Computed values

- Na2YAgI2Br4 (space group P1): DFT-PBEsol (remark: doubtful: the cell and its end members may not have kept one structure) energy of mixing ΔE_mix (reference states: Na₂YAgI₆ and Na₂YAgBr₆, both in space group R3) -2.995 meV/atom